At the HISS level, bismuth substituting for yttrium in cubic O3Y2 (at the Y site with 6 O neighbors (average distance 2.28 Å), spin moment 0 μB in the -2 charge state and 1 μB in the -3 charge state, with the -3 charge state in a metastable structure) (remark: one charge is never the lowest (negative U); the host itself traps this carrier about as well; this method missed its lab check) shows a trap level Et − Ev (2−/3−) of 6.38 eV and a trap depth Ec − Et (2−/3−) of 0.04 eV.
At the HSE06 level, the selenium–fluorine complex (Se_Si–F_i) in diamond cubic Si [Fd-3m] (most favourable atomic arrangement for each defect charge) shows a trap level Et − Ev (+/0) of 1.08 eV, a pressure coefficient of the energy separation from the VBM up to the (+1/0) level of -12 meV/GPa and a d[EC − ε(+1/0)]/dP of -6 meV/GPa.
At the HSE06 level, nickel substituting for zirconium in monoclinic O2Zr [P21/c] (μ_tot(q = +1) = 1 μB, μ_tot(q = 0) = 2 μB) (remark: the same atoms are lower as another defect; the host itself traps this carrier about as well) shows a trap level Et − Ev (+/0) of 0.69 eV and a trap depth Ec − Et (+/0) of 4.60 eV.
At the HSE06 level, Rh on Si's site in ZrSiO4 [I41/amd] (remark: less sure for a partly filled d or f shell; an unsure finite-size correction; the carriers may be the host's own; a charge may not be stable; the host's gap may be too narrow) shows a trap level Et − Ev (4−/5−) of 6.02 eV and a trap depth Ec − Et (4−/5−) of 0.44 eV.
According to HSE06 + a hydrogenic model with r2SCAN's band mass, magnesium substituting for antimony in BiSbTe3 [P2/m] (chemically ordered alloy) (remark: an unsure finite-size correction; spin-orbit coupling matters here, and is left out; this method missed its lab check) has a trap level Et − Ev (0/−) of 0.00 eV and a trap depth Ec − Et (0/−) of 0.63 eV.
According to DD-RSH-CAM, tin substituting for selenium in rhombohedral Bi2Se3 (Wyckoff 6c, CN = 3 (Bi), d_avg = 2.85 Å) (remark: spin-orbit coupling matters here, and is left out; a less sure level; a charge may not be stable; this method missed its lab check) has a trap level Et − Ev (0/−) of 0.72 eV and a trap depth Ec − Et (0/−) of 0.03 eV.
According to r²SCAN, carbon substituting for silicon in β-N4Si3 (μ_tot(q = -3) = 1 μB, μ_tot(q = -4) = 0 μB) (remark: one charge is never the lowest (negative U); it has rearranged away from the named sites; the same atoms are lower as another defect; an unsure charge correction; this method missed its lab check) has a trap level Et − Ev (3−/4−) of 4.75 eV and a trap depth Ec − Et (3−/4−) of 0.24 eV.
According to r2SCAN with HSE06 band edges, copper substituting for aluminum in YAG (Al5O12Y3) (lattice site of multiplicity 16 and Wyckoff letter a, bonded to 6 O, bond lengths averaging 1.92 Å) (remark: less sure for a partly filled d or f shell; the host's gap may be too narrow; this method missed its lab check) has a trap level Et − Ev (+/0) of 0.98 eV, a trap depth Ec − Et (+/0) of 5.27 eV, a trap level Et − Ev (0/−) of 3.04 eV, a trap depth Ec − Et (0/−) of 3.21 eV, a trap level Et − Ev (−/2−) of 5.09 eV and a trap depth Ec − Et (−/2−) of 1.17 eV.
At the DD-RSH-CAM + a hydrogenic model with r2SCAN's band mass level, selenium substituting for antimony in zinc-blende InSb [F-43m] (remark: an unsure finite-size correction; spin-orbit coupling matters here, and is left out; this method missed its lab check) shows a trap level Et − Ev (+/0) of 0.44 eV and a trap depth Ec − Et (+/0) of 0.00 eV.
According to HSE06, an interstitial cobalt atom in tetragonal O3PbTi [P4mm] (remark: a lower state may be missing; less sure for a partly filled d or f shell; a charge may not be stable; the host's gap is unsure; this method missed its lab check) has a trap level Et − Ev (+/0) of 2.95 eV, a trap depth Ec − Et (+/0) of 0.17 eV, a trap level Et − Ev (0/−) of 3.10 eV and a trap depth Ec − Et (0/−) of 0.02 eV.
At the HSE06 level, B on Ga's site next to Li on Ga's site in wurtzite GaN [P63mc] (net spin 0 μB at charge 0 and 1 μB at charge -1) (remark: the same atoms are lower as another defect) shows a trap level Et − Ev (0/−) of 0.71 eV and a trap depth Ec − Et (0/−) of 2.50 eV.
At the r2SCAN with HSE06 band edges level, H on As's site in InAl3As4 [P-43m] (an ordered alloy) shows a trap level Et − Ev (2+/0) of 0.70 eV, a trap depth Ec − Et (2+/0) of 1.45 eV, a trap level Et − Ev (0/−) of 1.52 eV, a trap depth Ec − Et (0/−) of 0.63 eV, a trap level Et − Ev (−/2−) of 1.80 eV and a trap depth Ec − Et (−/2−) of 0.35 eV.
At the DD-r2SCAN level, platinum substituting for magnesium in periclase (MgO) (μ_tot(q = +1) = 1 μB, μ_tot(q = 0) = 2 μB) shows a trap level Et − Ev (+/0) of 4.14 eV and a trap depth Ec − Et (+/0) of 4.48 eV.
At the DD-RSH-CAM level, Ba on In's site in InAl7N8 [Cm] (an ordered alloy) (remark: this method missed its lab check) shows a trap level Et − Ev (3+/+) of 0.64 eV, a trap depth Ec − Et (3+/+) of 4.57 eV, a trap level Et − Ev (+/0) of 1.67 eV, a trap depth Ec − Et (+/0) of 3.54 eV, a trap level Et − Ev (0/−) of 2.38 eV and a trap depth Ec − Et (0/−) of 2.84 eV.
At the DD-r2SCAN level, the scandium–strontium complex (Sc_Hf–Sr_Hf) in polar orthorhombic HfO2 [Pca21] (most favourable atomic arrangement for each defect charge) (remark: the pair may not be bound; its two charges lie on unlike sites or axes; not checked against measurements) shows a trap level Et − Ev (−/3−) of 1.96 eV, a pressure coefficient of the energy separation from the VBM up to the (-1/-3) level of 9 meV/GPa and a d[EC − ε(-1/-3)]/dP of 2 meV/GPa.
At the r²SCAN level, rhenium substituting for tin in cassiterite (O2Sn) (most favourable atomic arrangement for each defect charge) (remark: not checked against measurements) shows a trap level Et − Ev (2+/+) of 1.14 eV, a pressure coefficient of the energy separation from the VBM up to the (+2/+1) level of 4 meV/GPa and a d[EC − ε(+2/+1)]/dP of 49 meV/GPa.
At the r2SCAN+rVV10 on r2SCAN geometries level, an extra Ag atom in amorphous Ta2O5 (mean over cells' lowest sites) (remark: not checked against measurements; a learned potential made the glass) shows a trap level Et − Ev (2+/+) of 0.58 eV.
At the HSE06 level, calcium substituting for gallium in ordered Ga0.75Al0.25P [P-43m] (chemically ordered alloy) (remark: not checked against measurements) shows a trap level Et − Ev (0/−) of 0.27 eV and a trap depth Ec − Et (0/−) of 2.02 eV.
According to r²SCAN, the boron–hydrogen complex (B_Al–H_i) in wurtzite AlN (total magnetic moment 1 μB for q = 0 and 0 μB for q = -1, metastable configuration at q = 0) (remark: one charge is never the lowest (negative U); this method missed its lab check) has a trap level Et − Ev (0/−) of 1.35 eV and a trap depth Ec − Et (0/−) of 3.55 eV.
According to DD-RSH-CAM, rhenium substituting for aluminum in ordered In0.75Al0.25As [P-43m] (chemically ordered alloy) (remark: spin-orbit coupling matters here, and is left out; less sure for a partly filled d or f shell) has a trap level Et − Ev (+/0) of 0.56 eV and a trap depth Ec − Et (+/0) of 0.60 eV.
At the HISS level, the oxygen–hydrogen complex (O_C–H_i) in 4H-CSi [P63mc] (at the h site of C, total magnetic moment 0 μ_B for q = +3 and 1 μ_B for q = +2) (remark: one charge is never the lowest (negative U); the pair isn't bound at some charges; this method missed its lab check) shows a trap level Et − Ev (3+/2+) of 1.74 eV and a trap depth Ec − Et (3+/2+) of 1.94 eV.
At the HSE06 level, the oxygen–vacancy complex (O_C–V_C) in diamond (C) (μ_tot(q = +2) = 0 μB, μ_tot(q = +1) = 1 μB) (remark: may be a broken-symmetry spin state) shows a trap level Et − Ev (2+/+) of 0.31 eV and a trap depth Ec − Et (2+/+) of 4.98 eV.
According to r2SCAN with HSE06 band edges, Mn on Ba's site in rhombohedral BaTiO3 [R3m] (remark: less sure for a partly filled d or f shell; the host's gap is unsure; this method missed its lab check) has a trap level Et − Ev (4+/+) of 0.93 eV and a trap depth Ec − Et (4+/+) of 3.03 eV.
According to DD-RSH-CAM, an interstitial molybdenum atom in rutile GeO2 (remark: a lower state may be missing; less sure for a partly filled d or f shell; the host's gap may be too wide; this method missed its lab check) has a trap level Et − Ev (5+/4+) of 1.87 eV, a trap depth Ec − Et (5+/4+) of 3.33 eV, a trap level Et − Ev (4+/2+) of 2.98 eV and a trap depth Ec − Et (4+/2+) of 2.21 eV.